crystal & symmetry & case & functional & remark & surface energy per unit area [J/m²] \\
\hline
(10-10)-oriented Al3PtTi2 surface & P63/mmc & 8.9 Å slab & GGA-PBEsol & - & 1.7 \\
(010)-oriented AuAgS2 surface & C2/m & 3.6 Å slab & r²SCAN+SOC & doubtful: it includes the strain energy of another functional's geometry & 0.6 \\
(110)-oriented Fe3Mn surface & P4/mmm & 5.9 Å slab & r2SCAN meta-GGA & doubtful: it includes the strain energy of another functional's geometry & 2.6 \\
(110)-oriented LaMg5Sr4 surface & P4/mmm & 5.7 Å slab & GGA-PBEsol & - & 0.6 \\
(100)-oriented Sc4SiTe3 surface & I4/mmm & 14.2 Å slab & HSE06 hybrid DFT & doubtful: it includes the strain energy of another functional's geometry & 0.5 \\
(11-20)-oriented ZnNiBe6 surface & R-3m & 7.3 Å slab & HSE06 hybrid DFT & doubtful: it includes the strain energy of another functional's geometry & 1.8 \\
(10-10)-oriented Sn2Ga3RhY3 surface & P-62m & 12.4 Å slab & N12 & doubtful: it includes the strain energy of another functional's geometry & 1.0 \\
(10-10)-oriented SnRh2Y surface & P63/mmc & 11.5 Å slab & N12 & doubtful: it includes the strain energy of another functional's geometry & 1.8 \\
(100)-oriented NbHf3CN2 surface & I4mm & 4.5 Å slab & HSE06 hybrid DFT & doubtful: it includes the strain energy of another functional's geometry & 1.7 \\
(010)-oriented Bi2BaO6 surface & Fddd & 8.1 Å slab & HSE06 hybrid DFT & - & 0.7 \\
Ti5MnRh4 & P4/mmm & (110) surface, 8.4 Å film & GGA-PBEsol & - & 2.3 \\
Mg2CdN2 & I4/mmm & (110) surface, 8.8 Å film & PET-OMAD-S (machine-learned potential) & - & 0.6 \\
CoPt4Ni & P4/mmm & (101) surface, 10.5 Å film & r²SCAN+rVV10 & doubtful: it includes the strain energy of another functional's geometry & 2.5 \\
(100)-oriented NiY2BaO5 surface & Immm & 7.5 Å slab & r²SCAN+rVV10 & not the ground state; doubtful: it includes the strain energy of another functional's geometry & 1.5 \\
(010)-oriented Mo8W3Nb surface & Cmmm & 14.1 Å slab & HSE06 hybrid DFT & doubtful: it includes the strain energy of another functional's geometry & 3.9 \\
(100)-oriented InZnAu2Ba surface & I-4m2 & 6.7 Å slab & vdW-DF3-opt2 & doubtful: it includes the strain energy of another functional's geometry & 0.8 \\
TiNbSi4 & F222 & (110) surface, 6.2 Å film & GGA-PBEsol & - & 2.7 \\
LuVO3 & Pnma & (001) surface, 5.1 Å film & r2SCAN meta-GGA & - & 1.7 \\
(10-11)-oriented Ag3Pt2 surface & R-3m & 9.6 Å slab & MS-PBEl & doubtful: it includes the strain energy of another functional's geometry & 1.4 \\
(010)-oriented CoZr2Si surface & Pmc21 & 5.3 Å slab & GGA-PBEsol & - & 2.3 \\
RbK2PtO4 & I-4m2 & (100) surface, 6.3 Å film & GGA-PBEsol & - & 0.5 \\
(010)-oriented Au2Y3Ge4 surface & C2/m & 4.4 Å slab & PET-OMat-S (machine-learned potential) & - & 0.9 \\
TaSiP & P4/nmm & (100) surface, 6.8 Å film & PET-OMat-S (machine-learned potential) & - & 2.0 \\
(100)-oriented Al2GaIn2Sb5 surface & I-4m2 & 8.9 Å slab & MS0 & doubtful: it includes the strain energy of another functional's geometry & 0.6 \\